{"compound": "Fe4Co4Pt", "space_group": "Imm2", "method": "DFT-PBEsol", "calculated band gap [eV]": 0.0}
{"compound": "Al6FeGe2", "space_group": "P31m, trigonal", "system": "Si on the Ge site, substitution level 1/12", "method": "DFT-HSE06", "substitution energy [eV]": 0.0}
{"compound": "chalcopyrite AgAlS2", "system": "Rh on the Al site, substitution level 1/8", "method": "OFR2", "net spin moment of the cell [μB]": 2, "largest spin moment on one atom [μB]": 1.079}
{"compound": "MgSn9Y2", "space_group": "P4/mmm, tetragonal", "system": "Ti on the Y site, substitution level 1/4", "method": "DFT-HSE06", "substitution energy [eV]": 2.4}
{"compound": "CdNaO2Rb(001) surface", "space_group": "C2/c, monoclinic", "system": "thickness t = 7.2 Å", "method": "HSE12s", "ionization energy [eV]": 4.5}
{"compound": "Ag2Si2Sr", "space_group": "I4/mmm, tetragonal", "method": "DFT-r2SCAN", "density of states within about 0.4 eV of the Fermi level [states/eV per atom]": 0.296}
{"compound": "Ge4IrRh", "space_group": "Fddd, orthorhombic", "system": "In on the Ge site, substitution level 1/16", "method": "DFT-PBEsol", "density of states within about 0.4 eV of the Fermi level [states/eV per atom]": 0.432}
{"compound": "high-temperature Ge3Ru2", "system": "W on the Ru site (site 1 of 3), substitution level 1/16", "method": "DFT-r2SCAN", "net spin moment of the cell [μB]": 1.926, "largest spin moment on one atom [μB]": 0.724}